Calculations on La3V on amorphous ZrO2 with r²SCAN (remark: a learned potential made the glass) yield a Φ_m,vac (separated metal slab) of 2.837 eV. With r²SCAN, we obtain for Ru3In on amorphous ZrO2 (remark: a learned potential made the glass) a Φ_m,vac (separated metal slab) of 4.300 eV and an unrelaxed work of separation of 0.991 J m-2. Calculations on the PtTa/a-HfO2 interface with r²SCAN (remark: a learned potential made the glass) yield a Φ_m,vac (separated metal slab) of 4.263 eV and an unrelaxed work of separation of 3.056 J m-2. With r²SCAN, we obtain for the largely disordered NbTl/a-HfSiO4 interface, with 7 interfacial O atoms per nm² (remark: a learned potential made the glass) a Φ_m,vac (separated metal slab) of 3.700 eV. Calculations on the largely disordered IrSr/a-Al2O3 interface with r²SCAN (remark: a learned potential made the glass) yield a Φ_m,vac (separated metal slab) of 2.558 eV and an unrelaxed work of separation of 3.081 J m-2. Calculations on Y3Pt on amorphous HfO2 with r²SCAN (remark: a learned potential made the glass) yield a Φ_m,vac (separated metal slab) of 3.042 eV. With r²SCAN, we obtain for crystalline MoNb on amorphous ZrO2 with 7 O/nm² between them (remark: a learned potential made the glass) a Φ_m,vac (separated metal slab) of 5.124 eV and an unrelaxed work of separation of 2.768 J m-2. With r²SCAN, we obtain for crystalline WAlN2 on amorphous HfO2 with 7 O/nm² between them (remark: a learned potential made the glass) a Φ_m,vac (separated metal slab) of 6.135 eV.